PBE0-D3(BJ) predicts that gaseous Hf(MeCp)(NEtMe)3 has a dipole moment of 0.43 D, a HOMO energy of -5.56 eV, a calculated HOMO-LUMO gap of 5.32 eV, a zero-point energy of 1159.8 kJ/mol, a standard entropy at 298 K of 712 J/(mol K) and a harmonic wavenumber of the strongest infrared band of 2966 cm-1.
HSE06 on r2SCAN+rVV10 geometries predicts that a Pca2_1 Hf0.5Zr0.5O2 (010) slab in vacuum (6 cation layers) (polar axis c, Hf and Zr in alternate planes, bare) (remark: not checked against measurements; the k-mesh can miss a band edge) has an ionisation energy (mean of both faces) of 8.11 eV, an electron affinity (mean of both faces) of 2.86 eV and a calculated band gap (counting any surface states) of 5.25 eV.
one-shot HSE06 on r2SCAN+rVV10 orbitals and geometries gives a free-standing (011) film of 8 cation layers cut from polar orthorhombic (Pca21) ZrO2 (polar axis c, with 1 × (F⁻ added on the positive face and H⁺ added on the negative face) per 38 Å² cell) (remark: not checked against measurements; sensitive to the arrangement of H; the k-mesh can miss a band edge) an electron affinity (from the bulk band edge, polarization's positive face) of 3.63 eV and an electron affinity (from the bulk band edge, polarization's negative face) of 1.25 eV.
LAK on r2SCAN geometries predicts that an In atom (bonded to 6 O; 3.90 Å from the defect) at an O vacancy holding one H (charge -1; as H on metal; the missing O was bonded to 4 In; nearest metals In at 1.9 Å, In at 2.1 Å, In at 2.3 Å, In at 2.6 Å and Zn at 3.1 Å) in amorphous In-Zn oxide (In:Zn = 1:1) (remark: such values missed their lab check, which had only other elements; a learned potential made the glass; it may ionize in a larger cell; metals trap two of the electrons, and in HSE06 such forms are almost never as stable as charge +1; the sign means little, as η is near 1) has a quadrupole coupling C_Q of ¹¹⁵In of 143 MHz.
r2SCAN on r2SCAN+rVV10 geometries predicts that adsorbed atomic H on Ir(111)-(2×2) with 0.25 ML of O in fcc sites (coverage 0.98 per nm²) has a work function with the adsorbate of 5.77 eV.
r2SCAN+rVV10 predicts that TiO2:Ta,N (α-PbO2 structure, 1 Ta_Ti and 1 N_O per cell of 8 f.u.) (lowest arrangement found, stress-free, space group P1) (remark: not checked against measurements; the α-PbO2-type cell's phonons weren't tested) has a shortest lattice constant of 4.566 Å, a middle lattice constant of 4.917 Å, a longest lattice constant of 5.531 Å, a volume per formula unit of 31.04 Å³ and a largest displacement from an ideal site of 0.09 Å.
r2SCAN gives an O atom (bonded to 1 In and 2 Zn; to 2 In and 2 Zn without the defect; 3.48 Å from the defect) at interstitial H (charge -1; as a hydroxyl; nearest metals Zn at 2.3 Å, Zn at 2.4 Å, Zn at 2.5 Å, In at 2.8 Å and Zn at 3.0 Å) in amorphous In-Zn oxide (In:Zn = 1:2) (remark: not checked against measurements; a learned potential made the glass; metals trap two of the electrons, and in HSE06 such forms are almost never as stable as charge +1; without the cell's charged background, about 0.2 eV higher per unit of positive charge; with the core hole its sign may differ) an initial-state O 1s binding-energy shift (relative to its element's mean in the defect-free film) of -0.34 eV and an initial-state O 1s binding-energy shift (relative to the same atom without the defect) of -0.71 eV.
r2SCAN-D4/SMD//B3LYP-D4 predicts that the Si-N cleavage reaction in the SiN_x wet etch by aqueous H3PO4 (model cluster Si(NH2)3-N(SiH3)2) (3 further explicit waters, etchant at 1 mol/L, associative path) (remark: this method missed its lab check; probably overstates the barrier, as another protonated group would leave first; ωB97M-V's Si-N barriers are far below those from measured etch rates) has a Gibbs energy barrier at 25 °C (largest rise from the reactants or any minimum reached first) of 59.7 kJ/mol and a log10 of the Eyring rate per bond in s⁻¹ (25 °C, 1 mol/L of etchant) of 2.3.
DD-PBE0 on HSE06 geometries gives a pair made of a vacant Si site and an O interstitial defect (Va_Si–O_i) in β-Si3N4 (charge -3, spin 1/2, about Cs symmetry, nucleus: O with 1 N at 1.33 Å, part of the defect and with the most spin) an isotropic ¹⁷O hyperfine coupling a of -53.9 MHz, an axial ¹⁷O hyperfine coupling b (A∥ = a + 2b) of -104 MHz, a quadrupole coupling eQVzz/h of ¹⁷O of 15.8 MHz and a net spin on the atom (in its Voronoi cell) of 0.606 electrons.
optB88-vdW//rev-vdW-DF2 gives the reaction 2 Ni(tmeda)Cl2(g) + 8/7 SiH3CH3(g) → Ni2Si(s) + 2 tmeda(g) + 1/7 SiCl4(g) + 8/7 CH3(g) + 24/7 HCl(g) (tmeda: tetramethylethylenediamine) (remark: this method missed its lab check, putting depositions too far uphill) an electronic reaction energy of 2.09 eV, a reaction free energy with each gas at 1 bar (200 °C) of -0.94 eV, a reaction free energy with each gas at 1 bar (300 °C) of -1.49 eV and a reaction free energy with each gas at 1 bar (400 °C) of -2.05 eV.
rev-vdW-DF2 gives the band of the antisymmetric Si-H stretch of SiH2 bonded to two Si (one mode per cell) at the reacting site after the step Si2H6(g) → Si2H5* + H* (at an adatom and the nearest rest atom (bare Si and bare Si)) on clean Si(111)-2×2 with adatoms (1.5 nm² cell) (remark: the product may have lower forms) a harmonic wavenumber of 2106 cm-1.
r2SCAN+rVV10//rev-vdW-DF2 gives CH3C(CH3)NH adsorbed on Mo(321) (remark: the same calculation in rev-vdW-DF2 missed its lab check) an adsorption energy (negative if bound) of -2.60 eV and a formation energy (against CH4(g), NH3(g) and H2(g)) of 0.92 eV.
r2SCAN predicts that a pair made of a Cu-on-Zn substitution and a H interstitial defect (Cu_Zn–H_i) in wurtzite ZnO (charge 0, Cs symmetry, local vibrational mode: the 4th highest of 4, mostly of atoms other than the defect's H, in a phonon gap) (remark: its lab check passed, but had no case like this) has an isotope shift of the harmonic wavenumber (D in place of the defect's H) of -11.1 cm-1, a harmonic H/D wavenumber ratio (D in place of the defect's H) of 1.034 and an isotope shift of the harmonic wavenumber (¹⁸O in place of ¹⁶O at an O 0.99 Å from the defect's H) of -12.7 cm-1.
rev-vdW-DF2 predicts that the reaction TiBr4(g) + 7/3 Al(CH3)2Cl(g) + 7/2 H2(g) → TiAl(s) + 4/3 AlBr3(g) + 14/3 CH4(g) + 7/3 HCl(g) (remark: this method missed its lab check, putting depositions too far uphill) has an electronic reaction energy of -0.27 eV, a reaction free energy with each gas at 1 bar (200 °C) of -0.31 eV, a reaction free energy with each gas at 1 bar (300 °C) of -0.40 eV and a reaction free energy with each gas at 1 bar (400 °C) of -0.46 eV.
binary-encounter-Bethe (BEB) theory on Hartree-Fock orbitals with an ωB97M-V threshold predicts that gaseous In(NEtMe)3 (name: tris(ethylmethylamido)indium) (remark: not checked against measurements) has a total electron-impact ionization cross section at 8 eV of 0.151 Å², a total electron-impact ionization cross section at 10 eV of 0.869 Å², a total electron-impact ionization cross section at 12 eV of 1.94 Å², a total electron-impact ionization cross section at 15 eV of 4.63 Å², a total electron-impact ionization cross section at 20 eV of 11.7 Å² and a total electron-impact ionization cross section at 30 eV of 22.7 Å².
scalar-relativistic Hartree-Fock gives an isolated pair of neutral Ne and Zr atoms (lowest electronic state found, relative to the separate atoms) (remark: not checked against measurements) an interaction energy (0.2 Å apart) of 7656.4 eV, an interaction energy (0.25 Å apart) of 4794.5 eV, an interaction energy (0.3 Å apart) of 3132.9 eV, an interaction energy (0.35 Å apart) of 2134.6 eV, an interaction energy (0.4 Å apart) of 1514.1 eV and an interaction energy (0.45 Å apart) of 1111.6 eV.